When Ti2FeRh5B2 [P4/mbm] (compare: mixture) is calculated with DFT-PBE, the bandgap (GGA-PBE) is 0.00 eV.

Measurements on Fe3Sn (D0_19, P63/mmc) find an ordered moment of 2.27 μB (for Fe, 77 K). Measurements on Fe3Sn (P63/mmc) find a saturation magnetisation of 1.48 T (300 K). We ran DFT (r2SCAN) on Fe3Sn [Pm-3m] and found that its largest site-resolved magnetic moment is 2.81 μB, its spontaneous magnetization is 1.65 T and its absolute DOS spin polarization at EF is 14 %.

When HoPd2Cu2In [P-4m2] is calculated with DFT (r2SCAN) (remark: 4f levels left out), the theoretical band gap Eg is 0.0 eV.

We ran DFT-PBE on sodium gallate [Pna21] and found that its formation energy is -1.9 eV atom⁻¹.

We ran DFT (r2SCAN) on ordered Ta0.5Nb0.5Co2In [P4/mmm] and found that its net magnetic moment μ is 0.5 μB/atom.

In experiments on Mg3(PO4)2 (P21/c), the formation enthalpy is -3745.1 kJ/mol (powder, 298.15 K, weighted average of calorimetric and third-law values, calorimetry and equilibrium data). When magnesium phosphate [R-3m] is calculated with DFT (r2SCAN), the formation energy is -2.8 eV atom⁻¹.

Experimentally, SnS2 (CdI2 type, P-3m1) has a smallest direct gap of 2.88 eV (single crystal, forbidden direct transitions, optical absorption). We ran hybrid DFT (HSE06) on 4H-tin disulfide and found that its theoretical minimum direct band gap is 2.24 eV.

We ran DFT-PBE on CsCuWS4 [I-4] and found that its mean atomic volume is 29 Å³/atom.

When TlLuTe2 [R-3m] is calculated with hybrid DFT (HSE06), the theoretical band gap Eg is 1.0 eV.

When ordered Rb0.5K0.5PO3 [C2] is calculated with DFT (r2SCAN), the mean atomic volume is 17 Å³/atom.

When USbAs [P4/nmm] is calculated with DFT (r2SCAN), the net magnetic moment μ is 0.0 μB/atom.

We ran DFT (r2SCAN) on ordered Cs0.5Rb0.5PaSe3 [P21/m] and found that its mean atomic volume is 35 Å³/atom.

In experiments on NaBH4 (Fm-3m), the formation enthalpy is -188.6 kJ/mol (298 K). When sodium borohydride [F-43m] is calculated with DFT-PBE, the formation energy is -0.3 eV atom⁻¹.

We ran r2SCAN+rVV10 on Rb2CrI4 [P21/c] and found that its largest site-resolved magnetic moment is 3.71 μB, its spontaneous magnetization is 0.00 T and its energetic preference for ferromagnetism over the lowest-lying alternative ordering is -1 meV per magnetic atom.

When LaLu2Pt2 [P3m1] is calculated with DFT-PBEsol, the density ρ is 12.08 g/cm³ and the density of states at the Fermi level is 0.43 per eV per atom.

When SrTc2N4 [Cmm2] is calculated with hybrid DFT (HSE06), the theoretical band gap Eg is 0.7 eV.

We ran r2SCAN+rVV10 on Sr2PtSe [Fm-3m] and found that its formation energy is -1.4 eV atom⁻¹.

When RbLiBeF4 [P63] is calculated with DFT (r2SCAN), the density ρ is 2.93 g/cm³, the formation energy ΔEcp relative to the most competing phases is -5 meV/atom and the cohesive energy Ec is 4.71 eV atom⁻¹.

Measurements on TlAg3Se2 (phase not stated) find a formation enthalpy of -116.8 kJ/mol (298 K, EMF). When TlAg3Se2 [P-3m1] is calculated with hybrid DFT (HSE06), the formation energy is -0.2 eV atom⁻¹.

We ran DFT-PBE on Mn3Si [Fm-3m] and found that its shear modulus of elasticity is 101 GPa and its elastic modulus is 260 GPa.

When Li2FeO3 [Fdd2] is calculated with hybrid DFT (HSE06), the net magnetic moment μ is 0.2 μB/atom.

We ran DFT-PBEsol on DyLuS3 [R32] and found that its f-electron excitation energy to the unoccupied bands in the Hubbard-I approximation is 5.3 eV.

We ran r2SCAN+rVV10 on SrVI6 [R3] and found that its mean atomic volume is 40 Å³/atom.

When ordered CaHf0.5Ti0.5O3 [R3] is calculated with r2SCANh, the theoretical band gap Eg is 5.3 eV.

When Eu2CrO4 [I4/mmm] is calculated with DFT (r2SCAN), the largest site-resolved magnetic moment is 6.34 μB, the spontaneous magnetization is 0.00 T, the absolute DOS spin polarization at EF is 0.0 % and the energetic preference for ferromagnetism over the lowest-lying alternative ordering is -26 meV per magnetic atom.

We ran DFT (r2SCAN) on Ti3Fe2Sb2 [R3m] and found that its density ρ is 7.32 g/cm³, its cohesive energy Ec is 4.32 eV atom⁻¹ and its density of states at the Fermi level is 0.29 per eV per atom.

We ran r2SCAN+U on manganese fluorosilicate [R-3] and found that its density ρ is 3.43 g/cm³ and its formation energy ΔEcp relative to the most competing phases is -54 meV/atom.

We ran r2SCAN+U on NaMgScF6 [R3] and found that its density ρ is 2.88 g/cm³.

We ran DFT (r2SCAN) on FeRuO3F2 [Cc] and found that its formation energy is -1.7 eV atom⁻¹.

We ran PBEsol+U+V (U and V by linear response) on LiMnPO4 [Cmcm] (element: Mn) and found that its maximum atomic moment m_max within PBEsol+U+V is 4.24 μB.

We ran r2SCAN+rVV10 on Cs2TcI4Cl2 [I4/mmm] and found that its mean atomic volume is 38 Å³/atom.

When CsAg2F5 [C2/c] is calculated with a study of an altermagnet's splitting in HSE06 (with r2SCAN's k-mesh correction) (remark: from a coarse k-mesh), the mean AM spin splitting at the HSE06 level is 0.046 eV.